Relaxed structures from a DFT study of Y at the coincidence interface of Mo(110) with TiN(001)

They can include metastable forms and reference structures, such as a clean host or a free molecule. Learned potentials proposed many of the starting structures, and made any amorphous part.

A periodic cell (Mo69N40Ti40Y), relaxed in r2SCAN with the first 32 atoms held:
150
Lattice="8.1857 0 0 1.819 10.29 0 0 0 22.2019" pbc="T T T"
N 4.09 0.006 18.455
N 6.087 2.063 18.514
N 3.911 8.24 18.514
N 8.182 0.006 18.633
Ti 6.169 0.065 18.627
Ti 4.034 2.012 18.583
Ti 6.021 4.099 18.626
Ti 3.978 6.204 18.626
Ti 5.964 8.291 18.583
Ti 3.829 10.238 18.627
N 2.019 2.012 18.674
Ti 8.172 2.114 18.725
N 4.009 4.093 18.707
N 8.087 4.115 18.713
Ti 1.993 4.153 18.685
N 1.911 6.188 18.713
N 5.989 6.21 18.707
Ti 8.005 6.15 18.685
Ti 1.826 8.189 18.725
N 7.979 8.291 18.674
Mo 4.085 3.926 20.912
Mo 5.914 6.377 20.912
Mo 2.296 1.406 21.02
Mo 7.702 8.897 21.02
Mo 7.676 1.219 21.227
Mo 5.025 1.287 21.184
Mo 6.89 3.856 21.203
Mo 3.109 6.447 21.203
Mo 4.973 9.016 21.184
Mo 2.322 9.084 21.227
Mo 1.296 3.853 21.275
Mo 8.702 6.45 21.275
Mo 3.183 2.583 1.113
Mo 5.884 2.558 1.105
Mo 2.308 5.122 1.145
Mo 5.006 5.128 1.095
Mo 7.701 5.136 1.15
Mo 4.123 7.703 1.095
Mo 6.824 7.679 1.11
Mo 5.914 10.279 1.069
Mo 1.376 0.025 1.16
Mo 0.459 2.53 1.172
Mo 9.543 7.729 1.169
Mo 8.632 10.235 1.158
Mo 2.298 1.254 3.349
Mo 3.201 6.399 3.342
Mo 5.912 6.397 3.35
Mo 5.005 1.254 3.359
Mo 7.723 1.252 3.364
Mo 1.374 3.815 3.363
Mo 4.106 3.823 3.353
Mo 6.812 3.819 3.361
Mo 8.645 6.395 3.351
Mo 2.291 8.977 3.364
Mo 5.025 8.973 3.354
Mo 7.723 8.975 3.352
Mo 0.473 2.526 5.547
Mo 1.373 7.662 5.545
Mo 3.198 10.224 5.547
Mo 3.219 2.508 5.609
Mo 5.927 2.527 5.584
Mo 2.292 5.091 5.553
Mo 5.015 5.095 5.588
Mo 7.737 5.103 5.552
Mo 4.112 7.644 5.55
Mo 6.828 7.656 5.581
Mo 5.909 10.226 5.58
Mo 8.623 10.243 5.605
Mo 7.845 1.151 7.784
Mo 2.197 1.255 7.783
Mo 1.363 3.773 7.785
Mo 6.928 3.841 7.776
Mo 3.135 6.342 7.754
Mo 5.932 6.342 7.837
Mo 8.701 6.389 7.753
Mo 7.766 8.804 7.819
Mo 2.307 8.934 7.767
Mo 4.944 8.85 7.815
Mo 4.088 3.933 7.866
Y 5.032 1.204 8.3
Mo 3.694 10.122 9.944
Mo 8.219 2.444 9.972
Mo 3.307 2.52 10.008
Mo 8.587 10.054 10.007
Mo 5.83 4.19 10.108
Mo 1.994 4.647 10.095
Mo 7.748 6.001 10.11
Mo 4.233 6.306 10.097
Mo 1.696 7.898 10.053
Mo 6.165 8.301 10.067
Ti 4.077 0.068 12.002
N 6.15 0.039 12.122
N 3.993 2.11 12.122
Ti 6.063 2.086 12.059
Ti 0.017 0.038 12.157
N 2.035 0.042 12.163
Ti 1.943 2.11 12.169
N 8.11 2.106 12.178
Ti 3.955 4.187 12.22
Ti 8.062 4.152 12.203
Ti 5.983 6.219 12.247
N 1.866 8.242 12.231
Ti 7.995 8.238 12.187
Ti 3.91 8.28 12.151
N 5.961 8.297 12.224
N 6.003 4.138 12.257
N 1.906 4.195 12.277
Ti 1.889 6.222 12.301
N 3.947 6.24 12.266
N 8.015 6.199 12.289
N 4.081 0.039 14.228
Ti 2.04 0.031 14.284
Ti 6.124 0.041 14.261
N 8.17 0.034 14.298
N 1.984 2.088 14.32
Ti 4.029 2.082 14.285
N 6.076 2.086 14.257
Ti 8.118 2.089 14.3
Ti 6.023 4.127 14.343
Ti 1.85 8.267 14.336
N 3.902 8.27 14.304
Ti 5.951 8.29 14.31
N 7.993 8.267 14.336
Ti 1.937 4.148 14.377
N 3.981 4.146 14.36
N 8.071 4.145 14.361
N 1.894 6.205 14.388
Ti 3.951 6.214 14.363
N 5.987 6.206 14.368
Ti 8.022 6.2 14.381
N 2.036 0.02 16.448
Ti 4.086 0.023 16.441
N 6.134 0.021 16.442
N 4.038 2.073 16.447
Ti 8.175 0.023 16.48
Ti 1.985 2.065 16.5
Ti 6.092 2.065 16.457
N 8.133 2.072 16.485
N 1.943 4.13 16.537
Ti 3.989 4.123 16.532
N 6.041 4.133 16.496
Ti 8.089 4.119 16.518
Ti 1.893 6.202 16.511
N 3.945 6.191 16.507
Ti 5.999 6.199 16.535
N 8.042 6.197 16.54
N 1.853 8.258 16.501
Ti 3.894 8.265 16.464
N 5.95 8.256 16.455
Ti 8.004 8.266 16.511

A periodic cell (Mo69N40Ti40Y), relaxed in r2SCAN with the first 32 atoms held:
150
Lattice="8.1857 0 0 1.819 10.29 0 0 0 22.2019" pbc="T T T"
N 4.09 0.006 18.455
N 6.087 2.063 18.514
N 3.911 8.24 18.514
N 8.182 0.006 18.633
Ti 6.169 0.065 18.627
Ti 4.034 2.012 18.583
Ti 6.021 4.099 18.626
Ti 3.978 6.204 18.626
Ti 5.964 8.291 18.583
Ti 3.829 10.238 18.627
N 2.019 2.012 18.674
Ti 8.172 2.114 18.725
N 4.009 4.093 18.707
N 8.087 4.115 18.713
Ti 1.993 4.153 18.685
N 1.911 6.188 18.713
N 5.989 6.21 18.707
Ti 8.005 6.15 18.685
Ti 1.826 8.189 18.725
N 7.979 8.291 18.674
Mo 4.085 3.926 20.912
Mo 5.914 6.377 20.912
Mo 2.296 1.406 21.02
Mo 7.702 8.897 21.02
Mo 7.676 1.219 21.227
Mo 5.025 1.287 21.184
Mo 6.89 3.856 21.203
Mo 3.109 6.447 21.203
Mo 4.973 9.016 21.184
Mo 2.322 9.084 21.227
Mo 1.296 3.853 21.275
Mo 8.702 6.45 21.275
Mo 1.362 0.047 1.149
Mo 4.087 0.007 1.057
Mo 3.168 2.602 1.109
Mo 5.875 2.583 1.091
Mo 2.295 5.144 1.144
Mo 4.992 5.148 1.087
Mo 7.689 5.16 1.142
Mo 4.113 7.723 1.093
Mo 6.812 7.697 1.104
Mo 8.634 2.554 1.161
Mo 9.533 7.75 1.163
Mo 8.62 10.257 1.151
Mo 2.277 1.301 3.326
Mo 4.976 1.299 3.339
Mo 4.089 3.87 3.338
Mo 6.796 3.862 3.34
Mo 3.179 6.437 3.338
Mo 5.895 6.439 3.338
Mo 4.986 9.016 3.342
Mo 7.696 9.018 3.336
Mo 7.705 1.293 3.358
Mo 1.343 3.865 3.354
Mo 8.622 6.441 3.351
Mo 2.266 9.01 3.352
Mo 4.066 0.008 5.547
Mo 2.269 5.142 5.541
Mo 4.096 7.71 5.53
Mo 9.512 7.721 5.523
Mo 1.338 0.007 5.567
Mo 6.767 0.018 5.556
Mo 3.157 2.577 5.576
Mo 5.886 2.583 5.556
Mo 8.621 2.576 5.561
Mo 4.99 5.148 5.568
Mo 7.706 5.156 5.566
Mo 6.782 7.731 5.576
Mo 2.277 9.094 7.6
Mo 6.866 3.85 7.747
Mo 3.131 6.379 7.702
Mo 8.618 6.437 7.719
Mo 2.278 1.336 7.766
Mo 4.987 1.35 7.817
Mo 7.698 1.282 7.807
Mo 1.321 3.841 7.79
Mo 4.08 3.888 7.81
Mo 5.881 6.409 7.81
Mo 7.666 9.02 7.771
Mo 4.921 8.963 7.852
Y 1.717 7.943 9.941
Mo 1.91 0.013 10.022
Mo 6.244 0.216 9.973
Mo 8.398 2.377 10.01
Mo 7.765 5.665 10.012
Mo 6.224 8.259 10.021
Mo 3.751 1.996 10.069
Mo 5.74 3.989 10.061
Mo 2.249 4.442 10.091
Mo 4.286 6.171 10.082
Ti 4.112 0.001 12.104
N 2.044 0.01 12.182
N 6.155 0.016 12.183
Ti 8.186 0.019 12.182
N 4.038 2.049 12.23
Ti 2.006 2.095 12.17
Ti 6.101 2.06 12.159
N 8.158 2.08 12.198
Ti 4.013 4.121 12.23
Ti 8.111 4.117 12.203
N 3.988 6.194 12.243
Ti 6.033 6.161 12.225
N 8.056 6.16 12.219
N 1.869 8.225 12.242
Ti 3.941 8.238 12.221
N 5.983 8.243 12.203
Ti 8 8.227 12.225
N 1.975 4.143 12.268
N 6.052 4.093 12.26
Ti 1.913 6.171 12.301
N 0.006 0.011 14.314
Ti 2.048 0.006 14.283
N 4.099 0.006 14.268
Ti 6.148 0.017 14.293
N 2.005 2.064 14.335
Ti 4.049 2.052 14.319
N 6.101 2.062 14.3
Ti 8.149 2.069 14.316
Ti 3.974 6.186 14.344
Ti 1.871 8.244 14.33
N 3.92 8.242 14.314
Ti 5.965 8.248 14.315
N 8.01 8.238 14.338
Ti 1.969 4.122 14.373
N 4.009 4.121 14.37
Ti 6.051 4.109 14.366
N 8.102 4.123 14.36
N 1.919 6.177 14.38
N 6.013 6.179 14.362
Ti 8.05 6.173 14.361
Ti 4.092 0.008 16.449
Ti 0.002 0.009 16.492
N 2.044 0.007 16.455
N 6.144 0.007 16.455
Ti 1.991 2.057 16.52
N 4.047 2.062 16.461
Ti 6.106 2.056 16.465
N 8.145 2.061 16.495
N 1.955 4.118 16.538
Ti 3.999 4.116 16.542
N 6.054 4.123 16.506
Ti 8.104 4.112 16.517
Ti 1.904 6.187 16.507
N 3.958 6.178 16.502
Ti 6.013 6.186 16.537
N 8.052 6.182 16.533
N 1.86 8.243 16.516
Ti 3.899 8.247 16.46
N 5.96 8.241 16.46
Ti 8.014 8.248 16.51

A periodic cell (Mo69N40Ti40Y), relaxed in r2SCAN with the first 32 atoms held:
150
Lattice="8.1857 0 0 1.819 10.29 0 0 0 22.2019" pbc="T T T"
N 4.09 0.006 18.455
N 6.087 2.063 18.514
N 3.911 8.24 18.514
N 8.182 0.006 18.633
Ti 6.169 0.065 18.627
Ti 4.034 2.012 18.583
Ti 6.021 4.099 18.626
Ti 3.978 6.204 18.626
Ti 5.964 8.291 18.583
Ti 3.829 10.238 18.627
N 2.019 2.012 18.674
Ti 8.172 2.114 18.725
N 4.009 4.093 18.707
N 8.087 4.115 18.713
Ti 1.993 4.153 18.685
N 1.911 6.188 18.713
N 5.989 6.21 18.707
Ti 8.005 6.15 18.685
Ti 1.826 8.189 18.725
N 7.979 8.291 18.674
Mo 4.085 3.926 20.912
Mo 5.914 6.377 20.912
Mo 2.296 1.406 21.02
Mo 7.702 8.897 21.02
Mo 7.676 1.219 21.227
Mo 5.025 1.287 21.184
Mo 6.89 3.856 21.203
Mo 3.109 6.447 21.203
Mo 4.973 9.016 21.184
Mo 2.322 9.084 21.227
Mo 1.296 3.853 21.275
Mo 8.702 6.45 21.275
Mo 4.092 0.014 1.059
Mo 3.182 2.615 1.101
Mo 5.885 2.591 1.09
Mo 2.305 5.153 1.144
Mo 5.005 5.161 1.089
Mo 7.701 5.167 1.141
Mo 4.12 7.731 1.091
Mo 6.826 7.706 1.102
Mo 8.632 10.263 1.148
Mo 1.375 0.055 1.15
Mo 0.461 2.56 1.162
Mo 9.546 7.757 1.164
Mo 2.29 1.308 3.334
Mo 4.998 1.312 3.333
Mo 1.368 3.883 3.342
Mo 4.103 3.88 3.335
Mo 6.823 3.879 3.344
Mo 5.907 6.448 3.329
Mo 3.2 6.451 3.342
Mo 5.018 9.017 3.341
Mo 7.722 9.03 3.337
Mo 7.725 1.309 3.356
Mo 8.643 6.457 3.352
Mo 2.292 9.023 3.35
Mo 4.089 0.043 5.529
Mo 6.831 0.024 5.54
Mo 5.902 2.616 5.539
Mo 2.286 5.174 5.549
Mo 1.384 7.743 5.54
Mo 1.392 0.017 5.565
Mo 0.464 2.591 5.561
Mo 3.182 2.616 5.56
Mo 5.017 5.182 5.572
Mo 7.733 5.173 5.556
Mo 4.112 7.747 5.551
Mo 6.831 7.743 5.583
Mo 7.697 8.954 7.639
Mo 7.779 1.336 7.701
Mo 4.976 1.443 7.706
Mo 2.299 1.33 7.78
Mo 1.359 3.893 7.758
Mo 4.093 3.944 7.803
Mo 6.892 3.9 7.778
Mo 5.912 6.406 7.817
Mo 3.141 6.458 7.75
Mo 8.677 6.482 7.794
Mo 5.01 9.014 7.846
Mo 2.29 9.057 7.778
Y 6.328 0.14 9.921
Mo 8.448 2.502 9.966
Mo 1.767 7.823 9.988
Mo 3.666 10.169 9.962
Mo 3.72 2.107 10.063
Mo 5.735 3.984 10.076
Mo 2.219 4.445 10.079
Mo 7.816 5.802 10.085
Mo 4.254 6.272 10.09
Mo 6.106 8.126 10.094
N 6.138 -0.001 12.227
N 4.012 2.047 12.213
Ti 1.982 2.072 12.166
Ti 6.08 2.064 12.239
N 8.14 2.067 12.155
Ti 3.987 4.131 12.22
Ti 8.095 4.103 12.207
Ti 6.007 6.135 12.23
Ti 1.896 6.171 12.213
N 1.853 8.209 12.186
Ti 3.895 8.228 12.156
N 5.961 8.222 12.223
Ti 8.007 8.197 12.204
Ti 1.829 10.279 12.212
N 3.844 10.282 12.177
Ti 5.889 10.283 12.169
N 1.956 4.132 12.282
N 6.034 4.086 12.26
N 8.04 6.146 12.266
N 3.963 6.186 12.269
Ti 4.031 2.049 14.302
N 1.99 2.056 14.331
N 6.086 2.056 14.317
Ti 8.137 2.059 14.299
Ti 1.855 8.222 14.307
N 3.903 8.23 14.303
Ti 5.953 8.234 14.3
N 7.998 8.223 14.34
Ti 3.855 10.281 14.301
N 5.901 10.286 14.28
Ti 7.955 10.286 14.316
N 10 10.286 14.314
Ti 1.954 4.122 14.384
N 3.992 4.114 14.37
Ti 6.035 4.108 14.366
N 8.088 4.111 14.363
N 1.904 6.171 14.363
Ti 3.954 6.182 14.363
N 5.997 6.171 14.369
Ti 8.039 6.162 14.368
Ti 4.087 0.003 16.446
N 2.038 0.003 16.457
N 6.139 0.001 16.476
Ti 8.182 0.002 16.485
Ti 1.982 2.052 16.52
N 4.038 2.059 16.46
Ti 6.101 2.052 16.459
N 8.139 2.056 16.492
N 1.947 4.114 16.54
Ti 3.99 4.112 16.544
N 6.045 4.12 16.506
Ti 8.098 4.106 16.519
Ti 1.896 6.185 16.518
N 3.948 6.175 16.505
Ti 6.004 6.182 16.542
N 8.047 6.177 16.535
N 1.856 8.237 16.492
Ti 3.895 8.243 16.466
N 5.954 8.236 16.459
Ti 8.009 8.241 16.518

A periodic cell (Mo69N40Ti40Y), relaxed in r2SCAN with the first 32 atoms held:
150
Lattice="8.1857 0 0 1.819 10.29 0 0 0 22.2019" pbc="T T T"
N 4.09 0.006 18.455
N 6.087 2.063 18.514
N 3.911 8.24 18.514
N 8.182 0.006 18.633
Ti 6.169 0.065 18.627
Ti 4.034 2.012 18.583
Ti 6.021 4.099 18.626
Ti 3.978 6.204 18.626
Ti 5.964 8.291 18.583
Ti 3.829 10.238 18.627
N 2.019 2.012 18.674
Ti 8.172 2.114 18.725
N 4.009 4.093 18.707
N 8.087 4.115 18.713
Ti 1.993 4.153 18.685
N 1.911 6.188 18.713
N 5.989 6.21 18.707
Ti 8.005 6.15 18.685
Ti 1.826 8.189 18.725
N 7.979 8.291 18.674
Mo 4.085 3.926 20.912
Mo 5.914 6.377 20.912
Mo 2.296 1.406 21.02
Mo 7.702 8.897 21.02
Mo 7.676 1.219 21.227
Mo 5.025 1.287 21.184
Mo 6.89 3.856 21.203
Mo 3.109 6.447 21.203
Mo 4.973 9.016 21.184
Mo 2.322 9.084 21.227
Mo 1.296 3.853 21.275
Mo 8.702 6.45 21.275
Mo 4.095 0.02 1.055
Mo 1.375 0.062 1.147
Mo 3.181 2.622 1.104
Mo 5.88 2.596 1.088
Mo 2.307 5.158 1.144
Mo 5.005 5.161 1.085
Mo 7.7 5.169 1.144
Mo 4.119 7.733 1.089
Mo 6.824 7.709 1.1
Mo 8.633 10.27 1.147
Mo 0.458 2.569 1.168
Mo 9.544 7.761 1.162
Mo 2.293 1.319 3.329
Mo 5.007 1.324 3.337
Mo 7.72 1.326 3.341
Mo 4.102 3.888 3.339
Mo 3.199 6.453 3.342
Mo 5.907 6.463 3.336
Mo 8.646 6.46 3.343
Mo 2.285 9.038 3.345
Mo 5.01 9.036 3.327
Mo 7.718 9.037 3.337
Mo 1.369 3.888 3.354
Mo 6.814 3.892 3.351
Mo 1.355 0.07 5.535
Mo 4.086 0.062 5.522
Mo 7.732 5.186 5.545
Mo 1.372 7.75 5.543
Mo 6.837 7.733 5.537
Mo 4.096 7.771 5.526
Mo 6.818 0.039 5.567
Mo 0.471 2.609 5.551
Mo 3.198 2.627 5.586
Mo 5.909 2.614 5.562
Mo 2.285 5.196 5.558
Mo 5.012 5.191 5.599
Mo 4.945 9.101 7.583
Mo 5.866 6.376 7.739
Mo 7.78 9.088 7.67
Mo 7.762 1.335 7.763
Mo 2.307 1.366 7.788
Mo 1.338 3.899 7.758
Mo 6.895 3.909 7.763
Mo 3.133 6.491 7.791
Mo 8.645 6.54 7.782
Mo 2.285 9.091 7.779
Mo 5.039 1.359 7.867
Mo 4.081 3.915 7.852
Y 6.151 8.27 9.912
Mo 1.692 0.038 9.991
Mo 6.494 0.237 9.955
Mo 8.374 2.369 10.021
Mo 1.692 7.909 9.971
Mo 3.785 1.965 10.07
Mo 5.781 4.041 10.098
Mo 2.219 4.382 10.123
Mo 7.984 5.648 10.062
Mo 4.072 6.066 10.169
N 7.965 10.284 12.14
N 4.035 2.026 12.23
Ti 6.094 2.041 12.158
Ti 1.995 2.07 12.162
N 8.146 2.063 12.22
Ti 8.094 4.095 12.239
N 8.044 6.139 12.221
Ti 1.894 6.165 12.237
N 1.854 8.209 12.184
Ti 3.897 8.218 12.201
N 5.963 8.223 12.225
Ti 8.015 8.203 12.221
N 3.834 10.277 12.169
Ti 5.898 10.286 12.18
Ti 9.992 10.273 12.151
N 1.966 4.113 12.296
Ti 4.003 4.079 12.266
N 6.041 4.079 12.263
Ti 6.016 6.144 12.272
N 3.957 6.166 12.278
N 1.994 2.048 14.339
Ti 4.038 2.039 14.325
N 6.091 2.044 14.304
Ti 8.142 2.051 14.333
Ti 1.857 8.223 14.317
N 3.902 8.227 14.309
Ti 5.955 8.229 14.325
N 8.004 8.223 14.335
Ti 3.851 10.28 14.28
N 5.906 10.284 14.276
Ti 7.959 10.286 14.272
N 9.999 10.281 14.306
Ti 1.957 4.11 14.385
N 3.998 4.107 14.382
Ti 6.043 4.094 14.361
N 8.092 4.109 14.371
N 1.907 6.164 14.37
Ti 3.956 6.173 14.35
N 5.999 6.161 14.376
Ti 8.043 6.16 14.354
Ti 5.908 10.289 16.443
N 2.037 0 16.452
Ti 1.986 2.048 16.526
Ti 6.101 2.044 16.468
N 4.042 2.055 16.462
N 8.14 2.051 16.5
N 1.948 4.112 16.542
Ti 3.993 4.11 16.542
N 6.049 4.114 16.507
Ti 8.098 4.103 16.519
Ti 1.898 6.183 16.52
N 3.95 6.173 16.505
Ti 6.006 6.179 16.537
N 8.048 6.175 16.531
N 1.857 8.235 16.494
Ti 3.896 8.241 16.463
N 5.955 8.233 16.473
Ti 8.011 8.241 16.51
N 7.959 10.288 16.451
Ti 9.998 10.289 16.497

A periodic cell (Mo69N40Ti40Y), relaxed in r2SCAN with the first 32 atoms held:
150
Lattice="8.1857 0 0 1.819 10.29 0 0 0 22.2019" pbc="T T T"
N 4.09 0.006 18.455
N 6.087 2.063 18.514
N 3.911 8.24 18.514
N 8.182 0.006 18.633
Ti 6.169 0.065 18.627
Ti 4.034 2.012 18.583
Ti 6.021 4.099 18.626
Ti 3.978 6.204 18.626
Ti 5.964 8.291 18.583
Ti 3.829 10.238 18.627
N 2.019 2.012 18.674
Ti 8.172 2.114 18.725
N 4.009 4.093 18.707
N 8.087 4.115 18.713
Ti 1.993 4.153 18.685
N 1.911 6.188 18.713
N 5.989 6.21 18.707
Ti 8.005 6.15 18.685
Ti 1.826 8.189 18.725
N 7.979 8.291 18.674
Mo 4.085 3.926 20.912
Mo 5.914 6.377 20.912
Mo 2.296 1.406 21.02
Mo 7.702 8.897 21.02
Mo 7.676 1.219 21.227
Mo 5.025 1.287 21.184
Mo 6.89 3.856 21.203
Mo 3.109 6.447 21.203
Mo 4.973 9.016 21.184
Mo 2.322 9.084 21.227
Mo 1.296 3.853 21.275
Mo 8.702 6.45 21.275
Mo 4.079 0.019 1.059
Mo 3.164 2.612 1.105
Mo 5.867 2.591 1.09
Mo 2.291 5.157 1.144
Mo 4.986 5.159 1.087
Mo 7.681 5.167 1.139
Mo 4.109 7.734 1.088
Mo 6.808 7.71 1.103
Mo 8.613 10.271 1.148
Mo 1.355 0.056 1.156
Mo 8.63 2.564 1.163
Mo 9.526 7.762 1.158
Mo 2.268 1.32 3.342
Mo 4.967 1.315 3.345
Mo 1.338 3.883 3.345
Mo 4.081 3.885 3.336
Mo 6.785 3.884 3.341
Mo 3.159 6.467 3.336
Mo 5.872 6.466 3.331
Mo 8.609 6.464 3.34
Mo 2.262 9.047 3.337
Mo 4.974 9.039 3.34
Mo 7.686 9.039 3.342
Mo 7.689 1.315 3.358
Mo 8.619 2.603 5.549
Mo 2.269 5.17 5.523
Mo 7.672 5.175 5.508
Mo 4.055 7.757 5.541
Mo 9.498 7.763 5.533
Mo 1.321 0.045 5.58
Mo 4.056 0.046 5.561
Mo 6.77 0.042 5.577
Mo 3.149 2.613 5.578
Mo 5.867 2.615 5.568
Mo 4.958 5.194 5.562
Mo 6.745 7.772 5.559
Mo 8.648 6.557 7.53
Mo 1.277 3.883 7.726
Mo 6.825 3.911 7.715
Mo 2.242 9.117 7.747
Mo 7.691 1.318 7.81
Mo 2.267 1.374 7.814
Mo 5.01 1.363 7.817
Mo 4.043 3.934 7.807
Mo 3.06 6.46 7.793
Mo 5.806 6.469 7.789
Mo 4.909 9.049 7.8
Mo 7.652 9.028 7.817
Y 7.963 5.837 9.947
Mo 6.433 0.064 9.98
Mo 8.396 2.387 10.032
Mo 6.06 8.334 10.045
Mo 3.605 10.122 10.022
Mo 3.86 1.952 10.09
Mo 5.699 3.835 10.062
Mo 2.348 4.112 10.082
Mo 4.243 6.188 10.079
Mo 1.825 8.093 10.057
Ti 5.933 10.261 12.135
Ti 0.023 0 12.155
Ti 2.025 2.037 12.199
N 4.067 2.006 12.25
Ti 6.125 2.025 12.174
N 8.173 2.055 12.203
Ti 4.036 4.093 12.237
N 6.065 4.077 12.242
Ti 6.026 6.14 12.244
N 1.887 8.205 12.199
Ti 3.945 8.209 12.167
N 5.988 8.221 12.216
Ti 8.023 8.201 12.204
N 3.87 10.26 12.204
N 7.993 10.271 12.178
N 1.998 4.103 12.25
Ti 8.116 4.086 12.288
Ti 1.953 6.144 12.265
N 8.072 6.134 12.266
N 3.995 6.163 12.252
N 2.016 2.044 14.344
Ti 4.059 2.03 14.334
N 6.112 2.044 14.309
Ti 8.164 2.041 14.328
Ti 1.876 8.219 14.302
N 3.927 8.221 14.305
Ti 5.978 8.227 14.309
N 8.023 8.222 14.337
N 1.834 10.276 14.309
Ti 3.874 10.272 14.306
N 5.929 10.272 14.275
Ti 7.981 10.281 14.3
Ti 1.98 4.107 14.363
N 4.021 4.101 14.37
Ti 6.06 4.094 14.355
N 8.112 4.098 14.374
N 1.929 6.163 14.37
Ti 3.976 6.168 14.356
N 6.019 6.161 14.367
Ti 8.067 6.163 14.366
Ti 5.919 10.287 16.448
Ti 1.998 2.047 16.517
Ti 6.111 2.047 16.466
N 4.053 2.053 16.467
N 8.15 2.05 16.5
N 1.961 4.11 16.535
Ti 4.005 4.108 16.543
N 6.057 4.115 16.504
Ti 8.108 4.102 16.509
Ti 1.908 6.182 16.511
N 3.96 6.17 16.503
Ti 6.014 6.178 16.544
N 8.057 6.174 16.545
N 1.867 8.233 16.495
Ti 3.905 8.24 16.465
N 5.965 8.231 16.459
Ti 8.02 8.237 16.514
Ti 1.824 10.286 16.498
N 3.868 10.287 16.459
N 7.969 10.286 16.458

A periodic cell (Mo69N40Ti40Y), relaxed in r2SCAN with the first 32 atoms held:
150
Lattice="8.1857 0 0 1.819 10.29 0 0 0 22.2019" pbc="T T T"
N 4.09 0.006 18.455
N 6.087 2.063 18.514
N 3.911 8.24 18.514
N 8.182 0.006 18.633
Ti 6.169 0.065 18.627
Ti 4.034 2.012 18.583
Ti 6.021 4.099 18.626
Ti 3.978 6.204 18.626
Ti 5.964 8.291 18.583
Ti 3.829 10.238 18.627
N 2.019 2.012 18.674
Ti 8.172 2.114 18.725
N 4.009 4.093 18.707
N 8.087 4.115 18.713
Ti 1.993 4.153 18.685
N 1.911 6.188 18.713
N 5.989 6.21 18.707
Ti 8.005 6.15 18.685
Ti 1.826 8.189 18.725
N 7.979 8.291 18.674
Mo 4.085 3.926 20.912
Mo 5.914 6.377 20.912
Mo 2.296 1.406 21.02
Mo 7.702 8.897 21.02
Mo 7.676 1.219 21.227
Mo 5.025 1.287 21.184
Mo 6.89 3.856 21.203
Mo 3.109 6.447 21.203
Mo 4.973 9.016 21.184
Mo 2.322 9.084 21.227
Mo 1.296 3.853 21.275
Mo 8.702 6.45 21.275
Mo 4.082 0.01 1.059
Mo 3.166 2.607 1.104
Mo 5.87 2.587 1.088
Mo 2.294 5.151 1.141
Mo 4.989 5.157 1.085
Mo 7.684 5.166 1.139
Mo 4.108 7.729 1.093
Mo 6.809 7.705 1.102
Mo 8.617 10.26 1.149
Mo 1.36 0.049 1.155
Mo 8.632 2.558 1.164
Mo 9.53 7.756 1.166
Mo 2.272 1.296 3.333
Mo 4.973 1.3 3.341
Mo 1.34 3.874 3.343
Mo 4.076 3.878 3.334
Mo 6.787 3.874 3.331
Mo 3.166 6.455 3.338
Mo 5.884 6.452 3.34
Mo 8.617 6.461 3.343
Mo 7.693 9.025 3.346
Mo 7.697 1.3 3.352
Mo 2.263 9.024 3.359
Mo 4.985 9.019 3.35
Mo 5.874 2.582 5.531
Mo 8.629 2.577 5.526
Mo 2.244 5.173 5.538
Mo 4.955 5.185 5.549
Mo 7.692 5.161 5.536
Mo 1.333 0.024 5.576
Mo 4.062 0.019 5.558
Mo 6.782 0.016 5.579
Mo 3.15 2.598 5.559
Mo 4.066 7.745 5.556
Mo 6.778 7.736 5.59
Mo 9.502 7.741 5.563
Mo 6.896 3.927 7.572
Mo 2.241 1.296 7.735
Mo 3.99 3.896 7.733
Mo 3.08 6.424 7.738
Mo 7.683 1.298 7.802
Mo 4.984 1.364 7.802
Mo 1.311 3.849 7.781
Mo 5.872 6.443 7.796
Mo 8.631 6.516 7.759
Mo 4.935 8.986 7.839
Mo 7.676 9.04 7.805
Mo 2.234 9.052 7.787
Mo 6.4 0.16 9.969
Mo 3.659 1.869 10.03
Mo 8.496 2.251 10.035
Y 5.848 3.861 9.984
Mo 1.682 7.84 10.022
Mo 6.252 8.183 10.027
Mo 3.585 10.212 9.995
Mo 2.253 4.444 10.084
Mo 7.982 5.924 10.132
Mo 4.116 6.348 10.091
Ti 1.832 10.28 12.131
Ti 5.933 10.272 12.093
N 4.058 2.036 12.191
Ti 6.12 2.024 12.245
Ti 2.033 2.078 12.178
N 8.182 2.059 12.205
Ti 1.936 6.171 12.227
N 3.982 6.189 12.25
N 1.867 8.216 12.206
Ti 3.924 8.236 12.169
N 5.986 8.23 12.196
Ti 8.021 8.223 12.153
N 3.867 10.274 12.185
N 7.987 10.285 12.178
N 1.988 4.127 12.278
Ti 4.017 4.12 12.273
N 6.062 4.086 12.288
Ti 8.128 4.103 12.265
Ti 6.022 6.151 12.262
N 8.068 6.156 12.265
Ti 4.055 2.039 14.305
N 6.109 2.046 14.316
N 2.013 2.055 14.335
Ti 8.162 2.054 14.312
Ti 3.974 6.185 14.347
Ti 1.869 8.232 14.314
N 3.922 8.23 14.299
Ti 5.972 8.241 14.304
N 8.016 8.228 14.326
N 1.832 10.286 14.305
Ti 3.871 10.279 14.295
N 5.925 10.286 14.26
Ti 7.979 10.282 14.303
Ti 1.972 4.12 14.377
N 4.012 4.113 14.38
Ti 6.06 4.109 14.37
N 8.111 4.115 14.381
N 1.923 6.176 14.368
N 6.017 6.175 14.373
Ti 8.056 6.17 14.355
Ti 4.096 0.003 16.446
Ti 0.006 0.001 16.498
N 2.047 0.004 16.454
N 6.148 0 16.455
Ti 6.107 2.049 16.458
Ti 1.997 2.052 16.521
N 4.049 2.057 16.46
N 8.15 2.054 16.497
N 1.957 4.116 16.538
Ti 3.999 4.113 16.541
N 6.055 4.12 16.519
Ti 8.107 4.108 16.518
Ti 1.906 6.189 16.522
N 3.957 6.176 16.503
Ti 6.012 6.183 16.537
N 8.056 6.179 16.533
N 1.865 8.239 16.494
Ti 3.904 8.245 16.46
N 5.964 8.237 16.456
Ti 8.018 8.243 16.519
